Computed values

| formula | space group | system | experiment | functional | remark | result |
|---|---|---|---|---|---|---|
| HgTe(110) surface | No. 216 | thickness t = 7.1 Å | HgTe (F-43m): ionisation energy = 5.5 eV (photoelectric threshold) | PBEsol | - | IP 5.0 eV |
| Sc3GaO6 | No. 148 | - | - | LDA | - | calculated bandgap energy 4.2 eV |
| Si3P4 | No. 220 | neutral P vacancy defect, 28-atom cell, Si-rich growth conditions | - | PBE | - | energy of formation 1.9 eV |
| BP | P63/mmc | neutral B vacancy, 48-atom cell | - | r²SCAN+rVV10 | - | M_tot per cell 2.999 μB; maximum site-projected spin moment 0.221 μB |
| fct CoPt(101) surface | - | thickness t = 10.9 Å | - | PBE | - | workfunction 5.2 eV |
| Hf7ZrC8 | P4/mmm | - | - | PBE | - | mean density of states in a window of roughly ±0.4 eV centred on EF 0.137 states/eV per atom; G_VRH 182.8 GPa; Young's modulus (Voigt–Reuss–Hill average) 436.9 GPa; elastic tensor component C11 507.1 GPa; elastic tensor component C12 106.5 GPa; elastic tensor component C13 103.0 GPa |
| RhLiPb4 | No. 97 | - | - | PBEsol | - | cell parameter a 6.846 Å; lattice parameter c 5.698 Å; crystal density 11.67 g/cm3; average distance from each atom to its closest neighbor 2.901 Å; Li–neighbour distance averaged over the 10 closest atoms 2.911 Å |
| Li2AgIn2 | No. 160 | - | - | r2SCAN | - | calculated bandgap energy 0.0 eV |
| ordered Hf0.8Ti0.2S2 | No. 2 | neutral S vacancy defect (site 2 of 5), 30-atom cell, μi = μi(pure element) | - | optB88-vdW | doubtful: it includes the strain energy of another functional's geometry | energy of formation 3.9 eV |
| RuRhAl | I4mm | neutral Rh-on-Ru antisite, 27-atom cell, from the pure elements | - | SCAN | doubtful: it includes the strain energy of another functional's geometry | energy of formation -0.8 eV |
| TiCo6Si5Ge | No. 187 | - | - | PBEsol | - | volume 12 Å3/atom |
| SnO2 | No. 154 | - | SnO2 (phase not stated): density = 6950 kg/m³ (tetragonal) | PBEsol | - | cell parameter a 5.234 Å; lattice parameter c 6.248 Å; crystal density 5.065 g/cm3; average distance from each atom to its closest neighbor 1.951 Å; min. internuclear distance 1.951 Å |
| ordered Sc0.5In0.5N | - | (11-20) film, slab thickness of about 7 Å | - | HSEsol | - | calculated smallest direct gap 2.391 eV |
| ordered W0.8Mo0.2N | No. 187 | neutral N vacancy defect (site 3 of 3), 40-atom cell, μi = μi(pure element) | - | PET-OMAD-S (machine-learned potential) | - | energy of formation 0.8 eV |
| fcc Pd(001) surface | - | thickness t = 17.4 Å | Pd (Fm-3m): work function = 5 eV (polycrystal, preferred literature value) | PBEsol | - | workfunction 5.2 eV |
| GeCSi10 | No. 8 | - | - | PET-OMAD-S (machine-learned potential) | - | formation energy from the elements 0.1 eV atom⁻¹ |
| ordered Ta0.5Nb0.5SeTe | No. 187 | - | - | PBEsol | doubtful | mean density of states in a window of roughly ±0.4 eV centred on EF 0.783 states/eV per atom |
| WTiC2(10-10) surface | No. 166 | thickness t = 4.4 Å | - | r2SCAN | - | workfunction 4.6 eV |
| Fe | No. 225 | - | - | PBE | doubtful | mean density of states in a window of roughly ±0.4 eV centred on EF 1.757 states/eV per atom |
| CrVO4 | I41md | (110) surface, 9.1 Å film | - | PBE | - | IP 6.1 eV |
| TiTaRu2(110) surface | No. 123 | thickness t = 4.3 Å | - | r2SCAN | doubtful: it includes the strain energy of another functional's geometry | E_surf 2.3 J m⁻² |
| TiRuO4 | - | (010) film, approximately 13 Å in thickness, {110}-oriented in the parent tetragonal frame, sulfur in place of the outermost oxygen | - | r2SCAN | - | calculated bandgap energy 0.0 eV |
| AgAl5(100) surface | No. 12 | thickness t = 7.0 Å | - | r2SCAN | - | average distance from each atom to its closest neighbor 2.826 Å; geometric slab thickness excluding atomic radii 4.758 Å; min. internuclear distance 2.826 Å |
| ScAg | - | (110) film, thickness of about 12 Å, with substitution of the outermost Sc by Cd | - | PW91 | - | calculated bandgap energy 0.0 eV |
| Ta2O5 | - | (010) film, slab thickness of about 13 Å | - | PBEsol | - | IP 5.6 eV |
| Zn2ScGa3O8 | No. 166 | - | - | PBE | - | harmonic average of the effective mass of holes over crystal directions 1.557 m0; G_VRH 72.43 GPa; Young's modulus (Voigt–Reuss–Hill average) 188.8 GPa; highest zone-center phonon frequency of the computed cell 645.2 cm⁻¹; ZnGa2O4–ZnSc2O4 mixing energy (Fd-3m endmembers as reference) 23.88 meV per atom; VRH Poisson's ratio 0.303 |
| ordered Sn0.2Si0.8C | No. 119 | - | - | PBE | - | cell parameter a 3.187 Å; lattice parameter c 22.70 Å |
| BiTaN2S | No. 187 | neutral S vacancy defect (6-fold site), 30-atom cell, μi = μi(pure element) | - | SevenNet-l3i5 (machine-learned potential) | - | energy of formation 0.8 eV |
| ordered Ga0.125Al0.875As | No. 12 | neutral Al vacancy defect (site 4 of 4), supercell size: 32 atoms | - | PBEsol | - | mean density of states in a window of roughly ±0.4 eV centred on EF 0.384 states/eV per atom |
| TiVGe2Si2 | No. 22 | - | - | r2SCAN | - | mean density of states in a window of roughly ±0.4 eV centred on EF 0.354 states/eV per atom |
| WRuO4 | Cmmm | - | - | PBE | - | volume 11 Å3/atom |
| HfTiC2 | P4/mmm | (110) surface, 6.7 Å film | - | PBEsol | - | workfunction 4.1 eV |